Q: What does r2SCAN give for the (017) face of Pd-Ag compound Pd$_4$Ag$_3$ (Immm, orthorhombic)?
A: The surface energy σ is 1.25 J/m2.

Task: estimate the PBEsol result for the (111) surface of ScTaRu2 (Fm-3m).
Answer: surface energy σ 2.84 J/m2

Task: estimate the r2SCAN+rVV10 result for the (100) face of strontium platinum germanide (SrPtGe) (P2$_1$3, cubic).
Answer: surface energy σ 1.26 J/m2

Q: What does r2SCAN+rVV10 give for the (110) face of stannite-type Cu$_2$ZnGeTe$_4$?
A: The surface energy σ is 0.54 J/m2.

Task: estimate the r2SCAN+U result for the (210) face of Ni$_2$SiO$_4$ (Fd$\bar{3}$m, cubic) (remark: may be polar).
Answer: surface energy σ 1.86 J/m2

Q: What does LDA give for the (021) face of scandium germanide (ScGe$_2$) (Cmcm, orthorhombic)?
A: The surface energy σ is 1.42 J/m2.

Task: estimate the r2SCAN result for the (111) face of La$_2$GeP (Cmcm, orthorhombic) (remark: perhaps lowered by a distortion).
Answer: surface energy σ 0.71 J/m2

Q: What does r2SCAN give for the (102) face of NdPd2Sn2 (P4/nmm, #129)?
A: The surface energy σ is 1.10 J/m2.

Q: What does r2SCAN give for the (103) face of magnesium zinc beryllium oxide (MgZn$_2$BeO$_4$) (I$\bar{4}$2m, tetragonal)?
A: The surface energy σ is 1.48 J/m2.

Q: What does r2SCAN give for the (210) surface of Fe8Al (I4/mmm)?
A: The surface energy σ is 2.40 J/m2.

Q: What does r2SCAN give for the (021) face of La-Fe-Al compound LaFe$_2$Al$_{10}$ (Cmcm, orthorhombic)?
A: The surface energy σ is 1.33 J/m2.

Q: What does r2SCAN+rVV10 give for the (201) face of In$_4$SbS$_8$ (Cm, monoclinic) (remark: perhaps lowered by a distortion)?
A: The surface energy σ is 0.32 J/m2.

Task: estimate the r2SCAN result for the (01-15) surface of Zr3TiN4 (R-3m).
Answer: surface energy σ 1.89 J/m2

Task: estimate the r2SCAN+rVV10 result for the (131) face of lanthanum indium telluride (La$_3$InTe$_6$) (Cmc2$_1$, orthorhombic).
Answer: surface energy σ 0.56 J/m2

Q: What does r2SCAN give for the (012) face of SrLaFeRuO$_6$ (Pc, monoclinic) (remark: may be polar)?
A: The surface energy σ is 1.38 J/m2.

Q: What does r2SCAN give for the (120) face of ordered Mg$_{0.2}$Hg$_{0.8}$Te (I$\bar{4}$, tetragonal)?
A: The surface energy σ is 0.19 J/m2.